{"compound": "Na2NiCl4", "space_group": "Pbam", "method": "revPBE", "largest spin moment on one atom [μB]": 1.516}
{"compound": "triclinic ordered Ga0.5Al1.5O3", "space_group": "No. 1", "system": "Si dopant on an Al site (site 2 of 3), sublattice concentration 1/9", "method": "r2SCAN", "lattice constant a [Å]": 2.906, "lattice constant b [Å]": 5.733, "lattice constant c [Å]": 6.158, "mean distance from the doped site to its 6 nearest neighbours [Å]": 1.831, "change in volume per atom [%]": 0.344}